## RbPuSnBr₆ (P312)
r²SCAN+U results
Js: 0.16 T

## ScZrFeNi (P4mm)
DFT (r2SCAN) results
Js: 0.14 T
spin polarization of the density of states at the Fermi level: 6 %

## Ni₂RuRh₃ (Fddd)
DFT (r2SCAN) results
Js: 0.37 T
spin polarization of the density of states at the Fermi level: 8 %

## MgVRhIr (P4mm)
DFT (r2SCAN) results
Js: 0.17 T
spin polarization of the density of states at the Fermi level: 34 %

## Sr11Ir4O24 (I41/a)
DFT (r2SCAN) results
Js: 0.091 T
spin polarization of the density of states at the Fermi level: 59 %

## Zr₂FeNi₃ (R3̄m)
DFT (r2SCAN) results
Js: 0.34 T
spin polarization of the density of states at the Fermi level: -10 %

## RbKNpBr₆ (P3̄1c)
r²SCAN+U results
Js: 0.092 T

## Sc₄Ag (I4/mmm)
DFT (r2SCAN) results
Js: 0.34 T
spin polarization of the density of states at the Fermi level: 9 %

## Ti₂CrIr (Fm3̄m)
DFT (r2SCAN) results
Js: 0.17 T
spin polarization of the density of states at the Fermi level: -77 %

## Fr₂BaZn₃F₁₂ (R3̄m)
DFT (r2SCAN) results
Js: 0.077 T
spin polarization of the density of states at the Fermi level: -100 %

## MoMnCo2 (P4/mmm)
DFT (r2SCAN) results
Js: 1.56 T
spin polarization of the density of states at the Fermi level: 71 %

## LiPaZrS4 (Imma)
DFT (r2SCAN) results
Js: 0.13 T
spin polarization of the density of states at the Fermi level: 62 %

## Ta₃Co₂₀B₆ (Fm3̄m)
DFT (r2SCAN) results
Js: 0.92 T
spin polarization of the density of states at the Fermi level: -65 %

## Sc₃MnNi₈ (R3m)
DFT (r2SCAN) results
Js: 0.40 T
spin polarization of the density of states at the Fermi level: -46 %

## Ba8CoTi3Si8O32 (P4)
r²SCAN+U results
Js: 0.076 T

## FePt2Ag (R-3m)
DFT (r2SCAN) results
Js: 0.73 T
spin polarization of the density of states at the Fermi level: -39 %

## VSe₂ (vanadium diselenide) (C2/m)
r²SCAN+rVV10 results
Js: 0.21 T
spin polarization of the density of states at the Fermi level: 81 %

## NaNp₂F₈ (P1̄)
DFT (r2SCAN) results
Js: 0.53 T
spin polarization of the density of states at the Fermi level: 100 %

## Zn₃Al₂Cr₁₂Se₂₄ (I4̄m2)
DFT (r2SCAN) results
Js: 0.48 T

## Tl₄US₄ (C2/m)
r²SCAN+rVV10 results
Js: 0.093 T

## NaCu₂SnF₈ (Cmmm)
DFT (r2SCAN) results
Js: 0.073 T
spin polarization of the density of states at the Fermi level: -100 %

## MgCr₂F₁₂ (P1̄)
r²SCAN+U+rVV10 results
Js: 0.13 T

## Rb3PaV2Te6 (C2/m)
r²SCAN+rVV10 results
Js: 0.18 T

## YCoNiGe₂ (I4̄m2)
DFT (r2SCAN) results
Js: 0.21 T
spin polarization of the density of states at the Fermi level: 2 %

## La3AmO7 (Cmcm)
DFT (r2SCAN) results
Js: 0.26 T

## Y₂Sc₃Pd₂ (C2/m)
DFT (r2SCAN) results
Js: 0.16 T
spin polarization of the density of states at the Fermi level: 35 %

## K₃NpCl₇ (Cm)
r²SCAN+U results
Js: 0.098 T

## K₂BaV₃F₁₂ (C2/m)
r²SCAN+U results
Js: 0.28 T
spin polarization of the density of states at the Fermi level: 100 %

## EuAsO2Cl (P21/m)
DFT (r2SCAN) results
Js: 0.83 T

## Ag2TaF8 (C2/m)
r²SCAN+rVV10 results
Js: 0.074 T
spin polarization of the density of states at the Fermi level: -100 %

## LiNiF4 (P21/c)
r²SCAN+U results
Js: 0.19 T

## Mn2Ga3 (P-3m1)
DFT (r2SCAN) results
Js: 0.96 T
spin polarization of the density of states at the Fermi level: -33 %